Computed values

Task: estimate the DFT-PBEsol result for B-Ta₂O₅ (-1.2% biaxial strain in the (001) plane).
Answer: strain energy per atom 3.265 meV/atom and average in-plane stress (tensile positive) -3.351 GPa